Within a mean-field microkinetic model on r2SCAN+rVV10//rev-vdW-DF2 (worse than guessing on published processes), thermal ALD of copper on copper (111) from the amidinate precursor [Cu(iPr-amd)]2 with HCHO as the second reactant (doses: 10 Pa for 2 s then 100 Pa for 10 s, with 5 s purges, iPr-amd: N,N'-diisopropylacetamidinate) (remark: this model missed its lab check; the precursor already loosens a ligand as it lands; the model has no sink for the precursor's carbon, so any that stays limits growth; unlimited, CVD-like growth from an endless supply of gas) is found to have a net per-cycle Cu growth at 100 °C of 15 atoms/nm² and a net per-cycle Cu growth at 200 °C of 5900 atoms/nm².